First-principles data

## hydroxyl-terminated bixbyite In$_{2}$O$_{3}$(111) with 3.4 bridging OH groups per square nanometer, surface In atom (bonded to 6 O; 1.7 Å below the adsorbate-free surface's top heavy atom) beside reacted HCl (split into Cl (on In) and H (on O)), θ = 0.56 nm⁻²
r²SCAN ΔSCF on r²SCAN+rVV10 geometries results
remark: its lab check passed, but had no case like this; other products may be lower
E$_{B}$(In 3d5/2) − E$_{B}$(substrate In 3d5/2): 0.39 eV
initial-state contribution to the substrate-referenced indium 3d5/2 binding-energy shift: 0.28 eV
final-state term of ΔE$_{B}$(In 3d5/2) relative to the substrate peak: 0.11 eV

## bare InP(110), surface In atom (bonded to 3 P, and to N of the adsorbate; 0.5 Å below the adsorbate-free surface's top heavy atom) beside intact adsorbed NH3, coverage 0.68 per nm²
HSE06 ΔSCF on r²SCAN+rVV10 geometries results
remark: its lab check passed, but had no case like this
E$_{B}$(In 3d5/2) − E$_{B}$(substrate In 3d5/2): 0.04 eV